Q: What does HSEsol give for Zr$_{2}$RuGe$_{2}$ [#127] (uniaxially strained by +1% along [110])?
A: The density of states within about 0.2 eV of the Fermi energy is 0.234 states/eV per atom, the E$_{strain}$ is 1.535 meV atom⁻¹ and the stress along the uniaxial loading direction (positive for tension) is 2.911 GPa.

Q: What does GGA-PBEsol give for TiReCo$_{4}$ [#216]?
A: The density of states within about 0.2 eV of the Fermi energy is 1.753 states/eV per atom, the spin polarization near the Fermi level is -11.08 % and the maximum local spin moment is 0.465 Bohr magnetons.

Q: What does r²SCAN give for B1 HfN (uniaxially strained by +1.2% along [111])?
A: The density of states within about 0.2 eV of the Fermi energy is 0.300 states/eV per atom, the average Fermi velocity is 10.93 10⁵ m/s, the E$_{strain}$ is 1.722 meV atom⁻¹ and the stress along the uniaxial loading direction (positive for tension) is 3.950 GPa.

Task: estimate the r2SCAN+D3(BJ) result for FeV$_{2}$S$_{6}$ [#12] (uniaxially strained by +1% along [010]).
Answer: density of states within about 0.2 eV of the Fermi energy 0.333 states/eV per atom, E$_{strain}$ 0.503 meV atom⁻¹ and stress along the uniaxial loading direction (positive for tension) 0.934 GPa

Task: estimate the GGA-PBEsol result for A15 V$_{3}$Ir [#223] ([110], [001] shear strain component = +4.5%) (remark: doubtful).
Answer: density of states within about 0.2 eV of the Fermi energy 0.732 states/eV per atom

Q: What does r²SCAN give for Li4Ag3 [I4/mmm] (on the lattice of Mg4Ag3)?
A: The density of states within about 0.2 eV of the Fermi energy is 0.313 states/eV per atom.

Task: estimate the LDA result for LaCuGa$_{3}$ [#107].
Answer: density of states within about 0.2 eV of the Fermi energy 0.332 states/eV per atom

Q: What does GGA-PBEsol give for Mn$_{3}$Co$_{3}$Ni$_{2}$ [#71] (+2% (100) biaxial strain)?
A: The density of states within about 0.2 eV of the Fermi energy is 1.122 states/eV per atom, the spin polarization near the Fermi level is 27.25 %, the maximum local spin moment is 2.736 Bohr magnetons, the E$_{strain}$ is 3.066 meV atom⁻¹ and the average in-plane normal stress (+ tensile, − compressive) is 2.337 GPa.